Simulation summary

Calculations on cupromolybdite (Cu3Mo2O9) with r²SCAN+U yield a mass density of 4.50 g cm⁻³ and a ΔE vs. competing phases of 9 meV per atom.

Calculations on MgZnSnO4 [#74] with the Bethe-Salpeter equation (on r²SCAN's bands) yield a lowest singlet exciton binding energy from the Bethe–Salpeter equation of 0.276 eV, an E(S1) − E(T1) of 26.7 meV, an oscillator strength of the first bright exciton along its strongest polarization direction of 1.2 per nm³, a total oscillator strength f_tot of the first bright exciton of 0.41 per nm³, an E(first non-dark singlet) − E(S1) of 0.000 meV and a first bright exciton energy above S1 of 0.000 meV.

Calculations on cobalt orthoborate kotoite with r2SCAN yield a bulk modulus B of 156 GPa.

With r2SCAN, we obtain for the (100) face of barium hexatitanate (BaTi6O13) [#2] an ionization potential of 7.37 eV.

With r2SCAN, we obtain for Y5P4Se [#71] a magnetic moment of 0.00 μB/atom.

Calculations on LiCaP [#62] with HSE06 yield a calculated electronic band gap of 2.03 eV.

Calculations on Mn3Fe3(PO4)4 [P21] with time-dependent r²SCAN yield a position of the main maximum of −Im(1/ε) in TD-DFT of 24.3 eV.

With HSE06, we obtain for Ca4ZrN4 [#2] a calculated minimum direct energy gap of 2.25 eV.

Calculations on a (010)-oriented Cs2Zn3S4 surface [#72] with r2SCAN yield a specific surface energy of 0.33 J/m2.

With r2SCAN, we obtain for Th2NiIr [#11] a formation energy of -0.76 eV per atom.

With r2SCAN, we obtain for a (011)-oriented Mn5Fe surface [#65] a specific surface energy of 2.10 J/m2.

Calculations on Cu2CdSnTe2Se2 [#5] with r²SCAN+rVV10 yield a rigidity modulus of 21 GPa and an elastic modulus (E) of 56 GPa.